{"formula": "Sn at the [11̄00](112̄4) STGB in hcp Ru (tilt axis [11̄00], boundary plane (112̄4))", "case": "substituting for Ru 1.2 Å from the boundary plane, one solute atom per 0.65 nm²", "xc": "r²SCAN", "remark": "this method missed its lab check", "solute segregation energy, referenced to a substitutional site in bulk Ru (negative values favour segregation) [eV]": -0.57}